Calculated properties

Q: What does DFT-r2SCAN give for Ga2In2N3Sb (space group R3m) (at 16 GPa)?
A: The density is 7.306 g/cc, the average nearest-neighbour interatomic distance is 2.061 Å, the smallest first-neighbour distance of gallium is 1.883 Å, the maximum first-shell bond length around gallium is 1.964 Å and the volumetric change is -12.25 %.

Task: estimate the DFT-r2SCAN result for Cd3SnTe4 (space group I-42m).
Answer: density 5.289 g/cc, average nearest-neighbour interatomic distance 2.879 Å, lattice constant a 6.729 Å, cell length c 13.40 Å and mean bond length between the Sn site and its 4 nearest neighbours 3.090 Å

Task: estimate the DFT-HSE06 result for SrPdO3 (space group P63mc).
Answer: density 5.726 g/cc, average nearest-neighbour interatomic distance 2.088 Å, lattice constant a 5.533 Å, cell length c 5.295 Å and mean bond length between the Pd site and its 6 nearest neighbours 1.987 Å

Q: What does DFT-r2SCAN give for NbMgSb (space group P4/nmm)?
A: The density is 6.160 g/cc, the average nearest-neighbour interatomic distance is 2.895 Å, the lattice constant a is 4.261 Å, the cell length c is 7.095 Å and the mean bond length between the Nb site and its 12 nearest neighbours is 3.001 Å.